Within r²SCAN, the intrinsic-type stacking fault on the (111) plane of silver [Fm-3m, no. 225] (εxx = εyy = −2%, with x and y in the plane) (remark: rough) is found to have an excess volume per unit fault area, ΔV/A of 0.02 Å.
Within r²SCAN, the intrinsic stacking fault on (111) in a random fcc Ag0.917Mg0.083 alloy (without segregation) (remark: rough) is found to have a fault-normal dilatation of -0.03 Å.
Within r²SCAN, the coherent twin boundary with (111) as the twin plane in indium antimonide [F-43m, no. 216] (twinned by rotation, polarity preserved) is found to have an excess volume per unit fault area, ΔV/A of 0.007 Å and a potential energy offset for electrons across the fault, cation-face side minus anion-face side of 0.000 eV.
The inversion domain boundary of the type IDB* on (10-10) in GaN [P63mc] (under 2% tensile biaxial strain in the plane) was studied in r²SCAN, where its excess volume per unit fault area, ΔV/A equals 0.034 Å.